DFT results

- La6Zn2In [Immm]: r2SCAN closest Zn–Zn contact distance 2.58 Å, nearest-neighbour La–Zn distance 3.08 Å, nearest-neighbour La–In distance 3.36 Å
- MnSc2ZrS6 [R3]: r²SCAN shifted to the HSE06 gap refractive index for 589 nm light polarised normal to the c axis 3.14, nc(589 nm) 3.23
- Ca-Pd-Pt-Ga compound Ca2Pd3PtGa4 [P-4m2]: r2SCAN number of electrons in occupied 4d states per Pd atom 9.3, DOS-weighted average of E − EF over occupied Pd 4d states -3.58 eV, number of electrons in occupied 5d states per Pt atom 9.0, DOS-weighted average of E − EF over occupied Pt 5d states -3.68 eV, number of electrons in occupied 4s states per Ga atom 1.3, DOS-weighted average of E − EF over occupied Ga 4s states -6.61 eV
- CsC10 [Im-3]: HSE06 computed smallest valence-to-conduction band separation at the same k-point 0.89 eV, computed Eg (with SOC) 0.88 eV
- Ca2SrGeN [P4/mmm]: r2SCAN enthalpy of formation -0.78 eV atom⁻¹
- La-Pt-Al compound LaPt2Al2 [P4/nmm]: r2SCAN bare plasma frequency ωpl 4.54 eV, √⟨v_F²⟩ 4.55 ×10⁵ m/s, ρ0λ product 11.8 ×10⁻¹⁶ Ω m², smallest intraband plasma frequency 2.63 eV, Drude plasma energy (maximum over directions) 5.23 eV, product of bulk resistivity and mean free path (ρ0λ) along the optimal axis 8.91 ×10⁻¹⁶ Ω m²
- Ra2La4CuPtO10 [Cmmm]: r²SCAN+U average volume per atom 15.8 Å³/atom
- C12H14N2O3S3 [P-1]: r²SCAN+rVV10 convex hull distance ΔE_hull 206 meV atom⁻¹, cohesive energy (E_coh) 4.69 eV atom⁻¹, calculated density 1.67 g/cm^3
- CrKP2Se5S2 [C2]: r²SCAN+rVV10 enthalpy of formation -0.57 eV atom⁻¹
- Sc-Ni-Sn compound ScNiSn [Pnma]: r2SCAN (remark: metallic, and in good metals electrons carry most of the heat) electron thermal conductivity ke at 300 K (WF law) 23 W/(m·K), Pugh ratio (K/G) 2.51, longitudinal sound velocity 4.94 km/s, transverse sound velocity 2.52 km/s, average sound velocity 2.82 km/s, Debye characteristic temperature 321 K, minimum lattice thermal conductivity 0.81 W/(m·K)
- PbSbO5P [P-1]: r2SCAN enthalpy of formation -1.92 eV atom⁻¹
- Sc-Pd-Zn compound ScPd2Zn2 [C2/m]: r2SCAN (remark: elastically unstable) C46 -29.5 GPa
- LaZnF5 (lanthanum zinc fluoride) [C2/c]: r2SCAN average volume per atom 16.2 Å³/atom
- Ac2Au3Al4Sn [P-4m2]: r2SCAN optical reflectivity R at 450 nm 52 %, optical reflectivity R at 550 nm 52 %, optical reflectivity R at 633 nm 52 %, optical reflectivity R at 650 nm 53 %
- Ga2Fr2As2Se [C2/m]: r²SCAN+rVV10 mh* along b 0.24 m_e, hole mass 8° off the bc-plane normal 2.4 m_e, hole effective mass at 8° from the c axis 3.2 m_e
- ZnTa2O6 (zinc tantalum oxide) [C2/m]: r²SCAN + spin-orbit coupling valence-band spin splitting 0.00 meV, linear-in-k valence-band spin-splitting parameter 0.00 eV Å, conduction-band spin splitting Δc 0.00 meV, k-linear conduction-band spin-splitting coefficient 0.00 eV Å
- Li4CeSm3S8 (lithium cerium samarium sulfide) [R-3m]: r2SCAN nearest-neighbour Li–S distance 2.75 Å, nearest-neighbour Sm–S distance 2.80 Å, nearest-neighbour Ce–S distance 2.83 Å
- Cs2AuTaS4 [Fddd]: r²SCAN+rVV10 Bader volume averaged over Cs sites 38.2 Å3, Bader volume averaged over Au sites 25.4 Å3, Bader volume averaged over Ta sites 13.9 Å3, Bader volume averaged over S sites 33.5 Å3
- K2TlPbBr6 (potassium thallium lead bromide) [P21/c]: r²SCAN+rVV10 nearest-neighbour Pb–Br distance 2.96 Å, nearest-neighbour Tl–Br distance 2.96 Å, nearest-neighbour K–Br distance 3.27 Å
- Hg4InBr (mercury indium bromide) [P-1]: r2SCAN closest Hg–Hg contact distance 3.02 Å, nearest-neighbour Hg–In distance 3.02 Å, nearest-neighbour In–Br distance 3.06 Å
- RbCoZnH6 (rubidium cobalt zinc hydride) [P312]: r²SCAN shifted to the HSE06 gap n(0) 1.87, high-frequency dielectric constant 3.49, refractive index at 589 nm 1.91, long-wavelength refractive-index anisotropy 0.156, birefringence at 589 nm 0.181, reciprocal dispersive power 26
- RbNpS3 (rubidium neptunium sulfide) [Pm-3m]: r²SCAN+rVV10 saturation magnetisation μ_0M_s 0.17 T, DOS spin polarization at EF 100 %
- Ba-Ag-Al compound Ba3Ag4Al4 [Cmcm]: r2SCAN density of electronic states at εF 0.37 per eV per atom
- O2RuF5 [Immm]: r²SCAN+rVV10 average volume per atom 14.9 Å³/atom
- LiYUSe4 [Imma]: r²SCAN+rVV10 electron effective mass for density of states calculations 6.0 m_e, effective conduction band density of states (300 K) 3.7e+20 cm^-3, energy of the next same-spin conduction band above the lowest conduction band 0.00 eV, effective hole mass 2.2 m_e, effective hole mass for density of states calculations 3.0 m_e, effective density of states in the valence band at 300 K 1.3e+20 cm^-3
- ScAgGe (scandium silver germanide) [P-62m]: r2SCAN nearest-neighbour Ag–Ge distance 2.61 Å, nearest-neighbour Sc–Ge distance 2.87 Å
- Hf3Ti2Ge3 (hafnium titanium germanide) [P63/mcm]: r2SCAN Hf 5d partial density of states at the Fermi level per eV per Hf atom 0.43, Ti 3d partial density of states at the Fermi level per eV per Ti atom 0.88, Ge 4s partial density of states at the Fermi level per eV per Ge atom 0.004, Ge 4p partial density of states at the Fermi level per eV per Ge atom 0.058
- PbBi4S7 (lead bismuth sulfide) [Cm]: r²SCAN+rVV10 nearest-neighbour Bi–S distance 2.68 Å, nearest-neighbour Pb–S distance 2.79 Å
- LaPu2F11 [Ibam]: r²SCAN+U nearest-neighbour Pu–F distance 2.19 Å, nearest-neighbour La–F distance 2.42 Å
- Ta3Te4Se2 [P3m1]: r²SCAN+rVV10 Ta 5d partial density of states at the Fermi level per eV per Ta atom 0.88, Te 5s partial density of states at the Fermi level per eV per Te atom 0.006, Te 5p partial density of states at the Fermi level per eV per Te atom 0.14, Se 4p partial density of states at the Fermi level per eV per Se atom 0.11
- La5Ir2Pt2 [Cmce]: r2SCAN position of the reflectivity dip 410 nm, reflectivity at the bottom of the spectral dip 47 %
- In-Ga-Sn compound In4GaSn [C2/m]: r2SCAN In 5s partial density of states at the Fermi level per eV per In atom 0.11, In 5p partial density of states at the Fermi level per eV per In atom 0.31, Ga 4s partial density of states at the Fermi level per eV per Ga atom 0.074, Ga 4p partial density of states at the Fermi level per eV per Ga atom 0.27, Sn 5s partial density of states at the Fermi level per eV per Sn atom 0.080, Sn 5p partial density of states at the Fermi level per eV per Sn atom 0.40